Calculations on MoZr3N4 (P-6m2, no. 187) with PET-OMAD-S (machine-learned potential) yield an elastic constant C44 of 121.9 GPa, a Poisson's ratio (Hill average) of 0.289, a longitudinal speed of sound in a polycrystal of 7.302 km/s, a transverse speed of sound in a polycrystal of 3.976 km/s and an elastic Debye temperature of 590.5 K.
With PBEsol, we obtain for Li2MgPb (Fm-3m, no. 225) an elastic constant C44 of 40.71 GPa and a Poisson's ratio (Hill average) of 0.243.